First-principles data

Crystal; Space group; Case; Functional; Result
Mg15ZnS16; I-43m; -; DFT (r2SCAN); "hole self-trapping energy 0.12 eV; depth of the self-trapped hole's level 0.81 eV"
Al₈As₆S₃; Cmc2₁; -; r2SCAN+rVV10; net moment 0.00 μB/atom
NaCu₂O₄ (sodium copper oxide); I4₁/a; (110) surface; r2SCAN+U+rVV10; surface energy 0.60 J/m2
W₄Re intermetallic; I4/m; -; DFT (r2SCAN); mean energy of a set of vacancies 2.68 eV